{"compound": "tetragonal Al2In3As5", "space_group": "I-4m2, No. 119", "method": "PBEsol", "remark": "doubtful: it relaxed to a cell whose proportions differ from the given one's by over 8%", "computed maximum bandgap in the neighbourhood of the Fermi energy [eV]": 0.342, "computed energy of the lowest unoccupied state relative to the highest occupied state [eV]": 0.342}
{"compound": "YNiAs", "space_group": "Cmcm", "method": "PBEsol", "computed energy band gap [eV]": 0.00}
{"compound": "(100) tetragonal NiPt2Co surface", "space_group": "I4/mmm, No. 139", "system": "slab thickness = 3.8 Å", "method": "r²SCAN+rVV10", "net magnetic moment μ [Bohr magnetons per atom]": 1.04}
{"compound": "orthorhombic AlCu6Li", "space_group": "Amm2, No. 38", "method": "r²SCAN", "lattice constant a [Å]": 4.194, "cell length b [Å]": 5.117, "unit-cell edge length c [Å]": 8.845, "theoretical density [g/cm3]": 7.265, "average nearest-neighbor distance ⟨dNN⟩ [Å]": 2.537, "average distance from Li to its 12 nearest neighbors [Å]": 2.564}
{"compound": "tetragonal InPd7", "space_group": "I4/mmm, No. 139", "method": "r²SCAN", "ΔHf [eV per atom]": -0.26}
{"compound": "(10-10) trigonal La2CaTe3 surface", "space_group": "P-3m1, No. 164", "system": "slab thickness = 15.5 Å", "method": "v2-sregTM", "E_vac − EF [eV]": 3.34}
{"compound": "Sc4C3", "space_group": "I-43d", "system": "Mn substituting for Sc, 1 in 16", "method": "PBEsol+SOC", "total magnetic moment per cell [Bohr magnetons]": 3.998, "largest on-site spin moment [Bohr magnetons]": 2.858, "largest orbital moment magnitude on any atom [Bohr magnetons]": 0.021}
{"compound": "tetragonal Zn12Ag3Ti", "space_group": "P4/mmm, No. 123", "method": "PET-OMAD-S (machine-learned potential)", "ΔHf [eV per atom]": -0.09}
{"compound": "hexagonal Ti4SiN3", "space_group": "P63/mmc, No. 194", "method": "PET-MAD-S 1.6 (machine-learned potential)", "ΔHf [eV per atom]": -1.67}
{"compound": "Mg4In2N", "space_group": "I41/amd", "system": "(110) surface, 4.6 Å film", "method": "MACE-MPA-0 (machine-learned potential)", "surface energy σ [J/m^2]": 0.81}
{"compound": "high-temperature Ru2Ge3", "system": "Fe at the Ge position (Fe_Ge) (5-fold site), substitution level 1/24", "method": "r²SCAN", "remark": "doubtful: the moment doesn't fit the electron count, so bands are partly filled on this k-mesh", "total magnetic moment per cell [Bohr magnetons]": 4.445, "largest on-site spin moment [Bohr magnetons]": 3.523}
{"compound": "tetragonal AlFe2Ti3", "space_group": "P4/mmm, No. 123", "system": "neutral Ti-on-Al antisite defect (Ti_Al), 24-atom supercell, referenced to the pure elements", "method": "MACE-MPA-0 (machine-learned potential)", "ΔEf [eV]": 0.39}
{"compound": "trigonal Ga6SbAs5", "space_group": "P31m, No. 157", "system": "neutral As vacancy (V_As) (site 1 of 2), supercell of 36 atoms", "method": "PBEsol", "computed energy of the lowest unoccupied state relative to the highest occupied state [eV]": 0.000}
{"compound": "PdPtCo2Ge2", "space_group": "P4mm", "system": "Al substituting for Ge (next to 4 Co, 1 Pd and 4 Pt), 1 in 8", "method": "PBEsol", "ΔE_sub [eV]": -0.30}
{"compound": "InAl4As3Sb2", "space_group": "C2", "system": "(100) surface, 18.8 Å film", "method": "r²SCAN", "remark": "doubtful: this method may have relaxed the cell to another structure than the given one", "computed minimum direct band gap [eV]": 0.638}
{"compound": "tetragonal Fe4LuGe2", "space_group": "P42/mnm, No. 136", "method": "r²SCAN", "net magnetic moment μ [Bohr magnetons per atom]": 1.27}